Relaxed structures from a DFT study of C on Hf's site near the interface of amorphous HfO2 on amorphous SiO2

They can include metastable forms and reference structures, such as a clean host or a free molecule. Learned potentials proposed many of the starting structures, and made any amorphous part.

A periodic cell (CHf39O150Si35, charge +1, net moment 1 μB), relaxed in HSE06:
225
Lattice="11 0 0 0 11 0 0 0 24.3671" pbc="T T T"
C 4.377 0.569 0.002
O 5.285 10.529 0.036
Si 8.031 2.46 0.121
Hf 7.846 7.334 0.258
O 1.666 3.112 0.428
O 0.772 8.883 0.413
O 7.116 1.351 0.944
Hf 4.177 7.427 0.869
O 9.336 2.937 1.01
Hf 10.21 4.945 1.11
O 4.241 1.207 1.152
O 6.122 7.857 1.167
O 8.922 8.722 1.342
Hf 10.99 10.465 1.334
Hf 7.336 10.194 1.48
O 8.484 5.933 1.718
O 1.923 0.151 1.779
O 9.125 0.175 1.888
Hf 2.381 2.246 2.039
O 3.162 8.815 2.124
O 0.538 5.894 2.162
O 3.311 6.38 2.394
O 4.234 3.288 2.614
O 0.35 1.369 2.723
Hf 5.731 1.926 2.762
O 5.617 10.816 2.806
O 0.169 9.069 2.892
Hf 9.303 1.922 3.017
O 7.428 2.997 2.995
O 9.812 4.169 3.135
Hf 1.676 7.601 3.16
O 7.499 9.256 3.28
O 1.598 3.498 3.377
Hf 9.312 8.307 3.369
Hf 3.462 10.279 3.426
Hf 7.86 4.942 3.497
Hf 4.002 5.055 3.75
O 5.964 5.486 3.735
O 2.821 1.149 3.893
O 8.178 0.641 4.215
Hf 0.389 4.985 4.279
O 10.86 7.066 4.309
O 8.299 6.763 4.436
O 2.167 5.973 4.598
O 2.527 8.785 4.595
O 5.577 1.6 4.724
Hf 6.514 10.213 4.79
Hf 1.252 1.98 4.958
O 10.079 2.317 5.006
O 4.524 10.141 5.1
O 9.369 9.139 5.233
O 3.857 3.827 5.363
O 6.08 8.236 5.446
O 7.699 4.466 5.532
O 0.336 0.184 5.568
O 4.44 6.292 5.588
O 1.25 3.853 5.79
Hf 6.521 6.316 5.82
Hf 9.211 0.296 5.937
O 10.194 5.298 5.958
Hf 9.823 7.3 6.145
Hf 4.055 8.375 6.16
Hf 4.485 2.141 6.328
O 2.442 1.621 6.607
Hf 9.231 3.564 6.611
Hf 2.723 5.13 6.619
O 7.297 10.66 6.576
O 8.423 1.799 7.045
O 8.086 6.87 7.105
O 0.444 8.037 7.097
Hf 0.834 10.072 7.121
O 2.767 9.69 7.373
O 4.901 0.501 7.507
O 3.127 6.994 7.468
O 5.918 2.833 7.59
O 9.826 10.337 7.662
O 5.061 8.708 7.889
O 0.002 3.054 7.974
O 3.408 3.668 7.954
O 1.22 5.506 8.022
O 5.864 5.777 8.014
Hf 6.798 0.945 8.183
O 8.834 4.263 8.442
Hf 1.829 2.214 8.512
O 0.892 0.43 8.607
Hf 1.639 7.423 8.788
Hf 7.806 6.026 8.955
Hf 4.036 10.309 8.959
Hf 5.115 3.966 9.24
Hf 10.826 4.623 9.267
O 9.786 6.458 9.336
Hf 4.894 7.341 9.35
O 3.329 1.24 9.487
O 8.43 1.106 9.578
O 0.397 8.928 9.579
O 6.118 10.417 9.554
O 3.179 8.455 9.667
Hf 10.111 10.763 9.66
O 6.921 7.56 9.827
O 3.848 5.732 9.927
O 5.962 2.17 10.039
O 6.887 4.584 10.146
O 1.385 3.511 10.26
O 1.092 6.263 10.497
Hf 7.964 2.858 10.575
O 9.054 9.26 10.623
O 9.83 3.653 10.873
Hf 10.402 7.675 10.932
O 10.842 0.898 11.042
O 3.986 3.597 10.996
Hf 7.055 9.335 10.993
O 3.896 10.553 11.25
O 5.121 8.318 11.286
Hf 4.192 1.634 11.395
Hf 2.601 5.04 11.447
Hf 0.272 2.575 11.887
O 8.986 6.652 11.964
O 7.325 10.879 12.144
Si 4.179 9.282 12.209
O 2.363 1.86 12.332
O 7.851 2.402 12.435
O 0.363 7.936 12.594
O 5.427 1.548 12.9
O 0.994 4.331 12.947
Si 6.988 1.164 13.05
O 3.485 5.867 13
O 7.264 8.218 13.006
O 2.943 8.667 13.039
Si 8.406 7.084 13.383
O 5.211 9.736 13.405
Si 1.846 1.399 13.838
O 0.315 1.862 13.753
O 1.99 10.83 13.988
Si 0.068 7.634 14.142
O 7.724 5.912 14.249
Si 6.149 8.666 14.161
O 9.626 4.185 14.316
O 9.472 7.846 14.341
Si 0.228 4.576 14.408
Si 4.314 6.031 14.373
O 5.338 7.307 14.398
Si 2.328 9.335 14.401
O 7.425 0.89 14.577
O 5.077 4.619 14.616
O 0.426 6.153 14.629
O 2.796 2.136 14.89
O 0.996 8.645 14.974
Si 8.41 4.802 15.219
O 7.011 9.376 15.326
O 3.402 9.311 15.604
O 3.449 6.289 15.735
O 0.727 3.868 15.765
O 7.219 3.856 15.81
Si 7.616 10.849 15.773
Si 5.595 3.928 15.994
O 4.937 2.469 16.278
O 9.154 10.901 16.299
Si 3.394 1.996 16.384
O 9.153 5.486 16.484
O 0.283 1.436 16.844
O 3.089 0.517 16.925
O 6.738 0.301 17.046
Si 0.891 2.949 17.076
Si 3.317 9.942 17.091
O 5.027 4.836 17.23
Si 4.16 6.215 17.198
O 2.486 2.924 17.352
O 5.263 7.371 17.448
Si 9.992 0.659 17.467
O 4.698 9.834 17.849
Si 8.89 5.752 18.05
O 2.278 9.08 17.987
O 9.148 1.828 18.237
O 7.521 6.513 18.231
Si 6.127 10.392 18.211
O 3.045 6.501 18.336
O 0.156 3.516 18.407
O 7.024 9.066 18.463
Si 6.407 7.573 18.57
O 10.361 10.589 18.633
O 10.065 6.648 18.679
O 8.719 4.353 18.823
Si 9.715 3.12 19.037
Si 2.533 7.877 19.056
O 5.957 0.262 19.544
O 1.196 7.509 19.838
Si 10.635 7.281 20.037
O 5.906 7.296 20.086
O 3.573 8.419 20.181
Si 9.897 10.29 20.161
O 9.965 8.696 20.437
O 8.367 10.72 20.43
O 9.785 2.86 20.649
Si 7.022 0.549 20.692
O 7.291 2.125 20.746
Si 4.695 7.69 21.077
O 10.782 0.16 21.186
O 10.355 6.22 21.26
Si 8.464 2.841 21.579
O 4.014 6.378 21.704
O 7.986 4.337 21.916
O 6.388 0.12 22.111
O 5.314 8.694 22.218
O 5.346 4.265 22.43
Si 0.624 0.397 22.545
O 1.176 1.972 22.464
O 2.732 4.161 22.525
O 1.599 10.061 22.567
Si 4.014 5.14 22.744
Si 10.909 6.171 22.766
O 1.068 7.28 22.824
O 8.592 2.054 23.014
Si 6.803 4.683 22.961
Si 6.044 9.868 23.011
Si 1.506 3.375 23.206
O 0.3 4.607 23.305
O 6.92 6.24 23.29
O 3.782 0.83 23.373
Si 1.663 8.691 23.465
O 3.19 8.366 23.828
O 7.36 9.345 23.83
O 10.815 0.338 23.932
O 9.778 6.377 23.948
O 4.098 5.709 24.243
O 7.105 3.788 24.311

A periodic cell (CHf39O150Si35), relaxed in HSE06:
225
Lattice="11 0 0 0 11 0 0 0 24.3671" pbc="T T T"
O 5.277 10.598 0.007
Si 8.114 2.452 0.098
Hf 7.802 7.267 0.283
O 1.72 3.087 0.432
O 0.863 8.938 0.486
Hf 4.152 7.328 0.88
O 7.26 1.324 0.95
O 4.413 1.433 1.018
O 9.402 2.94 0.992
Hf 10.233 4.94 1.117
O 6.081 7.659 1.177
O 8.872 8.623 1.374
Hf 0.3 10.608 1.447
Hf 7.493 10.219 1.493
O 8.459 5.837 1.677
O 2.239 0.18 1.783
O 9.294 0.114 1.921
Hf 2.458 2.225 2.059
O 0.53 5.925 2.178
O 3.213 8.711 2.173
O 3.267 6.282 2.386
Hf 5.785 1.928 2.716
O 4.291 3.283 2.666
O 0.344 1.488 2.833
O 5.595 10.832 2.756
O 0.22 9.118 2.913
Hf 9.35 1.928 3.009
O 7.449 3.029 2.958
O 9.83 4.178 3.147
Hf 1.701 7.603 3.174
O 7.509 9.296 3.286
Hf 3.46 10.303 3.338
O 1.687 3.566 3.382
Hf 9.356 8.373 3.378
Hf 7.861 4.951 3.489
Hf 3.98 5.023 3.774
O 5.957 5.485 3.758
O 2.883 1.205 3.984
O 8.175 0.659 4.179
Hf 0.397 5.008 4.275
O 10.854 7.098 4.314
O 8.302 6.798 4.404
O 2.161 6.003 4.633
O 2.513 8.813 4.604
O 5.637 1.569 4.697
Hf 6.48 10.266 4.763
Hf 1.232 2.005 4.916
O 10.03 2.34 5.044
O 4.498 10.186 5.085
O 9.374 9.174 5.253
O 3.862 3.833 5.424
O 6.056 8.272 5.421
O 0.305 0.216 5.538
O 7.696 4.49 5.533
O 4.427 6.32 5.586
O 1.232 3.865 5.79
Hf 6.497 6.351 5.775
Hf 9.18 0.341 5.928
O 10.187 5.321 5.955
Hf 9.803 7.318 6.136
Hf 4.033 8.411 6.131
Hf 4.446 2.059 6.229
O 2.406 1.621 6.613
Hf 9.213 3.589 6.595
Hf 2.704 5.146 6.636
O 7.271 10.693 6.556
O 8.379 1.834 7.054
O 8.059 6.881 7.088
O 0.415 8.072 7.101
Hf 0.815 10.107 7.079
O 2.736 9.689 7.38
O 4.87 0.49 7.499
O 5.832 2.817 7.548
O 3.125 7.011 7.48
O 9.814 10.377 7.651
O 5.041 8.729 7.88
O 10.995 3.073 7.993
O 3.332 3.713 8.009
O 1.18 5.552 8.013
O 5.831 5.778 8.013
Hf 6.76 0.971 8.169
O 8.822 4.271 8.45
Hf 1.817 2.227 8.498
O 0.883 0.43 8.6
Hf 1.62 7.46 8.773
Hf 7.776 6.026 8.932
Hf 4.007 10.316 8.953
Hf 5.085 3.965 9.201
Hf 10.812 4.647 9.268
O 9.75 6.471 9.346
Hf 4.872 7.351 9.325
O 3.315 1.25 9.492
O 8.409 1.113 9.57
O 0.375 8.944 9.599
O 6.096 10.431 9.551
Hf 10.102 10.771 9.645
O 3.163 8.471 9.676
O 6.9 7.564 9.815
O 3.831 5.752 9.935
O 5.95 2.178 10.012
O 6.864 4.585 10.129
O 1.371 3.539 10.275
O 1.074 6.287 10.491
Hf 7.958 2.87 10.552
O 9.034 9.266 10.611
O 9.817 3.671 10.879
Hf 10.386 7.683 10.93
O 10.828 0.918 11.028
O 3.979 3.607 10.99
Hf 7.037 9.343 10.968
O 5.112 8.327 11.285
O 3.883 10.565 11.259
Hf 4.19 1.646 11.382
Hf 2.595 5.054 11.427
Hf 0.262 2.59 11.874
O 8.986 6.654 11.987
Si 4.17 9.29 12.206
O 7.313 10.867 12.15
O 2.36 1.864 12.327
O 7.848 2.397 12.415
O 0.347 7.957 12.599
O 5.428 1.554 12.894
O 0.98 4.342 12.945
Si 6.988 1.164 13.04
O 3.473 5.865 13.005
O 7.255 8.223 13.008
O 2.935 8.669 13.04
Si 8.399 7.098 13.396
O 5.194 9.742 13.413
O 0.309 1.87 13.745
Si 1.838 1.4 13.824
O 1.97 10.83 13.987
Si 0.056 7.646 14.143
Si 6.14 8.673 14.157
O 9.618 4.188 14.321
O 7.722 5.928 14.272
Si 0.22 4.584 14.398
Si 4.309 6.034 14.369
O 5.33 7.312 14.4
O 9.462 7.864 14.355
Si 2.32 9.338 14.399
O 7.439 0.894 14.571
O 5.079 4.624 14.616
O 0.407 6.162 14.629
O 2.795 2.121 14.885
O 0.994 8.643 14.982
Si 8.411 4.81 15.227
O 7.003 9.385 15.324
O 3.394 9.318 15.604
O 0.733 3.872 15.749
O 3.456 6.287 15.742
O 7.221 3.858 15.813
Si 7.622 10.852 15.77
Si 5.597 3.928 15.989
O 4.939 2.468 16.266
O 9.16 10.883 16.311
Si 3.398 1.992 16.375
O 9.159 5.485 16.494
O 0.291 1.432 16.828
O 3.1 0.518 16.938
O 6.747 0.308 17.046
Si 0.896 2.947 17.054
Si 3.326 9.941 17.093
O 5.034 4.828 17.231
Si 4.176 6.212 17.199
O 2.49 2.925 17.337
O 5.287 7.36 17.448
Si 10.008 0.652 17.467
O 4.715 9.828 17.835
O 2.297 9.077 17.998
Si 8.906 5.745 18.062
O 9.153 1.826 18.212
Si 6.142 10.39 18.207
O 3.068 6.499 18.342
O 7.545 6.515 18.251
O 0.161 3.518 18.381
O 7.042 9.064 18.446
Si 6.424 7.574 18.575
O 10.092 6.624 18.696
O 10.41 10.615 18.655
O 8.724 4.341 18.824
Si 9.727 3.111 19.018
Si 2.557 7.874 19.068
O 5.973 0.242 19.552
O 1.224 7.493 19.845
O 5.925 7.309 20.089
Si 10.664 7.264 20.053
O 3.595 8.416 20.19
Si 9.934 10.286 20.178
O 9.998 8.687 20.425
O 8.393 10.697 20.395
O 9.825 2.83 20.619
Si 7.053 0.519 20.693
O 7.331 2.092 20.743
Si 4.716 7.688 21.094
O 10.776 0.133 21.255
O 10.394 6.211 21.277
Si 8.513 2.81 21.562
O 4.046 6.361 21.698
O 8.027 4.306 21.879
O 6.454 0.085 22.119
O 5.326 8.7 22.224
O 1.192 1.977 22.446
O 5.379 4.232 22.379
O 2.756 4.132 22.48
Si 0.664 0.4 22.59
O 1.635 10.06 22.587
Si 4.043 5.097 22.715
Si 10.933 6.172 22.794
Si 6.836 4.651 22.916
O 1.056 7.313 22.867
O 8.677 2.033 22.994
Si 6.038 9.869 23.046
Si 1.547 3.361 23.217
O 6.947 6.208 23.226
O 3.817 0.915 23.308
O 0.353 4.612 23.325
Si 1.698 8.705 23.512
O 3.223 8.323 23.829
O 7.32 9.31 23.895
O 10.931 0.383 24.016
O 9.787 6.351 23.957
O 4.104 5.623 24.224
C 4.442 0.691 24.298
O 7.141 3.739 24.257

A periodic cell (CHf39O150Si35), relaxed in HSE06:
225
Lattice="11 0 0 0 11 0 0 0 24.3671" pbc="T T T"
Si 8.139 2.387 0.137
Hf 7.796 7.389 0.172
O 1.927 2.805 0.291
O 0.932 8.916 0.52
O 4.386 1.536 0.94
Hf 4.169 7.254 0.882
O 7.249 1.27 0.98
O 9.419 2.867 1.055
Hf 10.3 4.85 1.196
O 6.03 7.756 1.182
Hf 0.325 10.588 1.433
O 8.58 5.842 1.531
O 8.825 8.635 1.455
Hf 7.51 10.219 1.598
O 2.27 0.17 1.796
O 9.334 0.11 1.959
Hf 2.431 2.216 2.137
O 3.228 8.675 2.181
O 0.543 5.926 2.287
O 3.262 6.242 2.404
O 4.288 3.256 2.712
O 5.574 10.845 2.727
Hf 5.799 1.935 2.764
O 0.369 1.487 2.851
O 0.234 9.112 2.92
O 7.449 3.032 2.964
Hf 9.362 1.92 3.058
O 9.807 4.154 3.249
Hf 1.708 7.584 3.17
Hf 3.455 10.267 3.344
O 1.642 3.581 3.374
Hf 7.867 4.992 3.399
Hf 9.37 8.386 3.422
O 7.515 9.308 3.39
O 5.962 5.499 3.719
Hf 3.992 5.026 3.797
O 2.877 1.194 4.01
O 8.169 0.666 4.207
Hf 0.391 5.032 4.33
O 8.307 6.785 4.361
O 10.864 7.12 4.385
O 2.525 8.793 4.614
O 5.646 1.554 4.727
O 2.176 5.998 4.671
Hf 6.466 10.287 4.818
Hf 1.228 1.994 4.961
O 10.04 2.307 5.09
O 4.489 10.183 5.096
O 9.392 9.171 5.307
O 3.863 3.819 5.433
O 6.053 8.272 5.441
O 7.696 4.493 5.47
O 0.318 0.201 5.569
O 4.452 6.298 5.594
Hf 6.518 6.35 5.744
O 1.247 3.858 5.807
Hf 9.19 0.331 5.962
O 10.19 5.324 6.018
Hf 4.037 8.402 6.142
Hf 9.831 7.327 6.19
Hf 4.445 2.063 6.266
O 2.41 1.61 6.641
Hf 9.165 3.597 6.575
O 7.284 10.678 6.592
Hf 2.723 5.14 6.653
O 8.37 1.83 7.067
O 8.052 6.867 7.077
O 0.441 8.07 7.137
Hf 0.831 10.106 7.119
O 2.752 9.69 7.391
O 4.883 0.489 7.511
O 3.146 7.006 7.493
O 5.845 2.823 7.561
O 9.824 10.381 7.682
O 5.049 8.731 7.892
O 0.001 3.06 8.002
O 3.352 3.693 8.015
O 1.209 5.54 8.03
O 5.832 5.768 8.035
Hf 6.766 0.977 8.198
O 8.81 4.257 8.445
Hf 1.82 2.227 8.527
O 0.897 0.427 8.637
Hf 1.642 7.449 8.799
Hf 7.779 6.024 8.933
Hf 4.019 10.313 8.969
Hf 5.093 3.971 9.218
Hf 10.813 4.637 9.252
O 9.762 6.476 9.31
Hf 4.883 7.346 9.327
O 3.331 1.249 9.504
O 8.421 1.117 9.585
O 0.392 8.943 9.611
O 6.102 10.433 9.566
O 3.175 8.47 9.688
Hf 10.108 10.774 9.674
O 6.911 7.567 9.812
O 3.826 5.753 9.94
O 5.963 2.182 10.02
O 6.872 4.594 10.147
O 1.374 3.539 10.28
O 1.074 6.284 10.504
Hf 7.967 2.881 10.557
O 9.041 9.26 10.616
O 9.823 3.687 10.878
Hf 10.391 7.675 10.923
O 3.986 3.609 11.005
Hf 7.043 9.337 10.978
O 10.827 0.925 11.055
O 5.119 8.32 11.287
O 3.891 10.562 11.266
Hf 4.186 1.646 11.395
Hf 2.599 5.055 11.442
Hf 0.259 2.605 11.885
O 8.986 6.639 11.96
O 7.33 10.869 12.146
Si 4.177 9.283 12.21
O 2.357 1.862 12.332
O 7.858 2.403 12.418
O 0.335 7.964 12.598
O 5.439 1.551 12.894
O 1.004 4.345 12.949
Si 7 1.165 13.034
O 3.477 5.88 13.012
O 7.262 8.209 12.996
O 2.936 8.671 13.039
Si 8.398 7.071 13.373
O 5.208 9.732 13.41
Si 1.831 1.398 13.829
O 0.308 1.885 13.754
O 1.948 10.827 13.98
Si 0.05 7.642 14.141
O 7.715 5.885 14.22
Si 6.157 8.666 14.153
O 9.636 4.172 14.288
O 9.451 7.831 14.348
Si 0.232 4.583 14.399
Si 4.32 6.035 14.375
O 5.351 7.305 14.405
Si 2.312 9.338 14.394
O 7.453 0.893 14.56
O 5.069 4.611 14.604
O 0.414 6.161 14.622
O 2.793 2.112 14.887
O 0.987 8.641 14.98
Si 8.402 4.768 15.179
O 7.03 9.379 15.31
O 3.396 9.328 15.589
O 7.217 3.805 15.753
O 0.74 3.892 15.76
O 3.486 6.293 15.756
Si 7.645 10.849 15.752
Si 5.601 3.905 15.968
O 4.938 2.452 16.26
O 9.182 10.897 16.285
Si 3.395 1.986 16.378
O 9.117 5.442 16.456
O 0.3 1.455 16.807
O 3.095 0.516 16.947
O 6.771 0.302 17.025
Si 0.905 2.963 17.062
Si 3.34 9.94 17.083
O 5.074 4.817 17.217
Si 4.216 6.204 17.21
O 2.5 2.933 17.338
Si 10.019 0.675 17.445
O 5.332 7.343 17.474
O 4.737 9.832 17.81
Si 8.934 5.722 18.028
O 2.332 9.065 17.991
O 9.163 1.839 18.206
Si 6.155 10.405 18.195
O 3.1 6.482 18.346
O 7.623 6.561 18.284
O 0.175 3.513 18.397
O 7.041 9.083 18.487
O 10.201 6.55 18.554
Si 6.463 7.575 18.606
O 10.429 10.639 18.621
O 8.735 4.339 18.828
Si 9.739 3.111 19.037
Si 2.575 7.858 19.061
O 5.984 0.319 19.501
O 1.22 7.529 19.804
Si 10.661 7.232 19.936
O 5.952 7.282 20.113
Si 9.904 10.23 20.105
O 3.612 8.372 20.2
O 9.899 8.629 20.212
O 8.394 10.735 20.356
Si 7.064 0.569 20.649
O 9.843 2.815 20.638
O 7.356 2.134 20.772
Si 4.728 7.642 21.105
O 10.362 6.231 21.169
O 10.782 10.938 21.247
Si 8.553 2.817 21.611
O 4.087 6.294 21.709
O 6.409 0.116 22.049
O 8.073 4.302 21.987
O 5.321 8.695 22.221
O 1.437 1.673 22.255
O 2.888 3.93 22.442
O 5.427 4.144 22.393
Si 0.709 0.225 22.531
O 1.783 10.006 22.605
Si 4.09 5.019 22.715
Si 10.551 6.636 22.735
O 0.95 7.449 22.755
O 8.701 1.994 23.027
Si 6.847 4.582 23.006
Si 5.942 9.943 22.997
Si 2.419 2.568 23.144
O 3.761 1.446 23.197
O 9.311 7.496 23.267
O 6.821 6.109 23.405
Si 1.722 8.649 23.515
O 10.649 5.328 23.719
O 3.231 8.202 23.82
O 10.996 0.323 23.968
O 7.134 9.489 23.999
O 4.92 10.776 24.082
C 4.358 0.936 24.198
O 4.083 5.522 24.231
O 7.128 3.641 24.326

A periodic cell (CHf39O150Si35, charge -1, net moment 1 μB), relaxed in HSE06:
225
Lattice="11 0 0 0 11 0 0 0 24.3671" pbc="T T T"
Si 8.199 2.467 0.13
Hf 7.764 7.408 0.219
O 1.974 2.884 0.3
O 0.913 9.013 0.545
O 4.584 1.731 0.716
O 7.315 1.336 0.939
Hf 4.095 7.323 0.991
O 9.46 2.941 1.062
O 5.984 7.679 1.222
Hf 10.329 4.932 1.258
O 8.841 8.662 1.457
Hf 0.362 10.679 1.47
O 8.575 5.896 1.573
Hf 7.601 10.285 1.605
O 2.31 0.309 1.668
O 9.38 0.181 1.955
Hf 2.546 2.322 2.148
O 0.534 6.013 2.357
O 3.194 8.807 2.432
O 3.221 6.363 2.53
O 5.721 10.853 2.54
Hf 5.777 1.967 2.597
O 4.332 3.397 2.648
O 0.373 1.556 2.87
O 7.442 3.062 2.973
O 0.219 9.166 2.968
Hf 9.363 1.972 3.071
Hf 3.698 10.625 3.089
O 9.805 4.198 3.273
O 1.694 3.668 3.396
Hf 7.838 5 3.417
Hf 1.691 7.728 3.414
Hf 9.377 8.359 3.427
O 7.546 9.318 3.397
O 5.945 5.535 3.748
Hf 3.959 5.061 3.838
O 2.811 1.227 4.051
O 8.181 0.668 4.19
Hf 0.394 5.061 4.368
O 8.284 6.79 4.412
O 10.823 7.119 4.442
O 5.552 1.434 4.602
O 2.159 6.006 4.772
Hf 6.448 10.274 4.792
Hf 1.195 2.02 4.937
O 4.422 10.028 4.883
O 10.005 2.347 5.091
O 2.136 8.729 5.11
O 9.433 9.153 5.301
O 0.278 0.233 5.449
O 3.888 3.821 5.456
O 7.665 4.482 5.479
O 6.072 8.288 5.474
O 4.439 6.327 5.614
Hf 6.496 6.37 5.746
O 1.229 3.862 5.838
Hf 9.206 0.314 5.939
O 10.162 5.313 6.063
Hf 4.421 2.014 6.202
Hf 9.766 7.307 6.233
Hf 4.003 8.391 6.16
O 2.415 1.608 6.609
Hf 9.122 3.584 6.565
O 7.281 10.647 6.553
Hf 2.707 5.097 6.709
Hf 0.94 9.895 6.75
O 8.365 1.792 7.057
O 8.009 6.825 7.125
O 0.386 7.968 7.222
O 4.871 0.421 7.445
O 2.787 9.65 7.419
O 5.824 2.76 7.527
O 3.156 6.957 7.559
O 9.891 10.257 7.564
O 5.049 8.677 7.901
O 10.994 2.992 8.018
O 3.32 3.634 8.047
O 1.201 5.502 8.077
O 5.796 5.697 8.073
Hf 6.757 0.929 8.162
O 0.964 0.241 8.37
Hf 1.766 2.072 8.508
O 8.791 4.183 8.466
Hf 1.64 7.41 8.847
Hf 7.751 5.944 8.967
Hf 4.011 10.275 8.969
Hf 5.068 3.908 9.193
Hf 10.814 4.574 9.255
Hf 4.864 7.3 9.333
O 9.728 6.396 9.365
O 8.425 1.031 9.544
O 3.325 1.188 9.508
O 6.1 10.39 9.54
Hf 10.231 10.646 9.505
O 3.179 8.45 9.72
O 0.41 8.88 9.7
O 6.897 7.501 9.832
O 5.954 2.112 9.99
O 3.795 5.722 9.966
O 6.858 4.509 10.159
O 1.386 3.519 10.286
Hf 7.981 2.792 10.502
O 1.061 6.253 10.549
O 9.048 9.219 10.556
O 0.035 0.958 10.726
O 9.821 3.611 10.877
Hf 10.366 7.622 10.95
Hf 7.064 9.305 10.929
O 3.996 3.562 11.004
O 5.137 8.292 11.303
O 3.899 10.529 11.283
Hf 4.21 1.606 11.383
Hf 2.587 4.997 11.434
Hf 0.275 2.527 11.819
O 8.987 6.595 12.034
Si 4.186 9.247 12.216
O 7.308 10.792 12.161
O 2.383 1.817 12.329
O 7.904 2.307 12.374
O 0.297 8.002 12.621
O 5.462 1.532 12.891
O 0.964 4.265 12.935
Si 7.014 1.113 13.021
O 3.45 5.821 13.03
O 7.261 8.187 13.023
O 2.947 8.613 13.045
Si 8.39 7.059 13.428
O 5.183 9.709 13.442
O 0.282 1.749 13.672
Si 1.825 1.338 13.801
O 1.986 10.774 13.991
Si 0.038 7.63 14.152
Si 6.142 8.64 14.161
O 9.599 4.138 14.307
O 7.698 5.884 14.287
Si 0.197 4.549 14.366
Si 4.304 6.004 14.376
O 5.332 7.277 14.405
O 9.445 7.821 14.405
Si 2.333 9.281 14.402
O 7.464 0.856 14.557
O 5.07 4.59 14.62
O 0.392 6.126 14.574
O 2.742 2.087 14.882
O 1.011 8.587 15.004
Si 8.391 4.75 15.215
O 7.005 9.35 15.334
O 3.41 9.281 15.608
O 0.724 3.862 15.724
O 7.207 3.788 15.797
O 3.473 6.263 15.764
Si 7.624 10.821 15.761
Si 5.587 3.886 15.985
O 4.905 2.436 16.259
O 9.156 10.861 16.32
Si 3.362 1.964 16.363
O 9.134 5.422 16.481
O 0.269 1.445 16.783
O 3.069 0.491 16.929
O 6.74 0.296 17.023
Si 0.879 2.95 17.034
Si 3.329 9.919 17.088
O 5.062 4.801 17.236
Si 4.205 6.188 17.214
O 2.471 2.91 17.329
Si 10.007 0.662 17.45
O 5.314 7.338 17.473
O 4.71 9.839 17.849
Si 8.924 5.721 18.046
O 2.314 9.045 17.991
O 9.148 1.828 18.207
Si 6.137 10.408 18.208
O 7.61 6.566 18.267
O 0.144 3.519 18.36
O 3.095 6.468 18.356
O 7.023 9.082 18.485
O 10.178 6.542 18.609
Si 6.447 7.575 18.603
O 10.469 10.655 18.632
O 8.7 4.332 18.827
Si 9.72 3.112 19.021
Si 2.572 7.847 19.066
O 5.986 0.318 19.519
O 1.225 7.506 19.818
Si 10.664 7.238 19.977
O 5.943 7.28 20.111
Si 9.931 10.253 20.115
O 3.612 8.382 20.189
O 9.931 8.654 20.23
O 8.411 10.746 20.303
Si 7.091 0.571 20.646
O 9.841 2.85 20.622
O 7.366 2.139 20.763
Si 4.73 7.67 21.109
O 10.371 6.271 21.231
O 10.767 10.982 21.272
Si 8.547 2.864 21.592
O 4.078 6.348 21.745
O 8.017 4.341 21.929
O 6.5 0.107 22.064
O 5.319 8.737 22.202
O 1.364 1.772 22.273
O 2.846 4.028 22.449
O 5.384 4.194 22.48
Si 0.684 0.303 22.564
O 1.775 10.095 22.629
Si 4.054 5.093 22.774
Si 10.561 6.707 22.794
O 0.953 7.54 22.789
O 8.744 2.077 23.012
Si 6.84 4.639 23.002
Si 5.934 9.97 23.008
O 3.711 1.517 23.079
Si 2.391 2.649 23.138
O 9.297 7.537 23.313
O 6.829 6.173 23.364
Si 1.718 8.748 23.557
O 10.683 5.402 23.773
O 3.225 8.329 23.919
O 10.968 0.388 23.997
C 4.403 1.056 24.046
O 4.859 10.839 23.967
O 7.073 9.496 24.063
O 7.185 3.723 24.321
O 4.015 5.628 24.28
